Simulation summary

Cu2In2O5 (P2_12_12, no. 18); r2SCAN+U; largest atomic magnetic moment: 0.67 μ_B; magnetization: 0.00 T; E(lowest non-FM order) − E(FM): -1 meV per magnetic atom
CsNa7S20 (P2_1/c, no. 14); HSE; net magnetization: 0.00 μ_B/atom
FeCo2 (P-3m1, no. 164); r²SCAN; μ_0M (r2SCAN): 2.28 T
Cu2PdSi (C2/c, no. 15), spin-paired calculation; r²SCAN; volume: 12.7 Å^3/atom